HSE06 on r2SCAN geometries gives an O atom (bonded to 1 In, 1 Ga and 1 Zn; 2.86 Å from the defect) at interstitial H (charge -1; as H on metal; nearest metals Ga at 1.6 Å, In at 2.2 Å, Zn at 3.5 Å, Zn at 3.8 Å and In at 4.0 Å) in amorphous InGaZnO4 of low density (4.75 g/cm³) (remark: such values missed their lab check; a learned potential made the glass; usually not the lowest form at this charge) a quadrupole coupling C_Q of ¹⁷O of 5.21 MHz.